{"formula": "HfNiGa2", "sg": "I4mm, tetragonal", "xc": "r2SCAN", "states at the Fermi level [per eV per atom]": 0.34}
{"formula": "K2C6O4Br2·2H2O", "sg": "P21/c", "xc": "r²SCAN+rVV10", "shear modulus [GPa]": 11.8, "Young's modulus [GPa]": 30.5, "Poisson ratio": 0.29, "density [g/cm³]": 2.64, "hydrostatic bulk modulus [GPa]": 21.5, "universal anisotropy index": 0.83}
{"formula": "MgIr2Al", "sg": "Fm-3m, cubic", "xc": "r2SCAN", "electrons per atom (filled shells, Ir 5d)": 8.3, "band centre from the Fermi level (filled shells, Ir 5d) [eV]": -2.54, "electrons per atom (filled shells, Al 3p)": 2.4, "band centre from the Fermi level (filled shells, Al 3p) [eV]": -3.93}
{"formula": "ScPu2Cl6", "sg": "C2/m, monoclinic", "xc": "r²SCAN+rVV10", "volume [Å³ per atom]": 26.0}
{"formula": "BaZr4S8", "sg": "R-3m, rhombohedral", "xc": "r²SCAN+rVV10", "mean Bader basin volume (Ba) [Å³]": 29.2, "mean Bader basin volume (Zr) [Å³]": 12.7, "mean Bader basin volume (S) [Å³]": 30.4}
{"formula": "Ag4SeF", "sg": "P2_1/m, monoclinic", "xc": "r2SCAN", "unscreened plasma energy of free electrons [eV]": 2.38, "least unscreened plasma energy over polarisations [eV]": 1.57, "sunlight absorbed by an opaque piece [%]": 68, "daylight through a 10 nm film [%]": 50, "width of hyperbolic range [eV]": 0.05, "mean interband ε2 from 800 to 2500 nm": 6.4}
{"formula": "Sr3CaNp2N6", "sg": "C2/m, monoclinic", "xc": "r2SCAN", "net moment [μB per atom]": 0.00}
{"formula": "Cu3AuIn", "sg": "Imma, orthorhombic", "xc": "r2SCAN", "plasma frequency [eV]": 7.05, "rms Fermi velocity [×10⁵ m/s]": 10.2, "resistivity times mean free path [×10⁻¹⁶ Ω m²]": 10.6, "lowest plasma frequency [eV]": 6.49, "highest plasma frequency [eV]": 7.37, "resistivity times mean free path along best axis [×10⁻¹⁶ Ω m²]": 9.76}
{"formula": "Ba2ZnGa3Sn4", "sg": "P-4m2", "xc": "r2SCAN", "permittivity at 633 nm (ε1)": 5.2, "permittivity at 633 nm (ε2)": 28}
{"formula": "Cs2(OH)Br", "sg": "P2_1/m, monoclinic", "xc": "r²SCAN+rVV10", "energy of formation [eV per atom]": -1.68}
{"formula": "Sr2Ca2In2N", "sg": "I4_1/amd, tetragonal", "xc": "r2SCAN", "states at the Fermi level [per eV per atom]": 0.31}
{"formula": "Nb12In3Si", "sg": "Pmmm, orthorhombic", "xc": "r2SCAN", "unscreened plasma energy of free electrons [eV]": 3.06, "least unscreened plasma energy over polarisations [eV]": 2.88, "lowest plasmon [eV]": 18.92, "plasmonic quality −ε1/ε2 at 633 nm": 0.01, "sunlight absorbed by an opaque piece [%]": 38, "daylight through a 10 nm film [%]": 19}